Simulation summary

orthorhombic Zr2BN(001) (space group Cmcm, No. 63), 4.8 Å film | HSE | electron work function: 3.29 eV